Computed values

With rSCAN, we obtain for Al3BN2P2 (space group Cm) a theoretical Eg of 0.69 eV. With B3LYP, we obtain for In3GaAlN5 (space group R3m) (-3% biaxial strain in the (10-10) plane) a theoretical Eg of 1.67 eV. Calculations on tetragonal CuPd₂Sn (space group I4/mmm) (-4.5% biaxial (010) strain at constant perpendicular cell length) with HSE06 (remark: without LO-TO splitting) yield a highest phonon wavenumber at q = 0 (without LO–TO splitting) of 237 cm⁻¹. With vdW-DF-cx, we obtain for ZrHf2W (space group P4/mmm) (on the lattice of ZrTi2W) a theoretical Eg of 0.00 eV. With r²SCAN, we obtain for rhombohedral Bi₂O₈Sr₃ (space group R-3m) (fixed Sr₃V₂O₈ cell) a ⟨dNN⟩ of 2.022 angstrom and a mean distance d_avg of the 4 nearest atoms from the Bi site of 1.931 angstrom. Calculations on monoclinic C₆Hf₄MoNb (space group C2/m) with HISS yield a theoretical Eg of 0.00 eV. With r²SCAN, we obtain for tetragonal As₂Mg (space group I4₁22) a cell volume per atom of 24.1 Å³ per atom. With PBEsol, we obtain for orthorhombic O₂SrZn (space group Cmcm) (fixed BaZnO₂ cell) a softest optical mode frequency at q = 0 (negative if unstable) of 11.89 cm⁻¹, a ⟨ε∞⟩ of 4.424 and a long-wavelength index of refraction (isotropic average) of 2.103.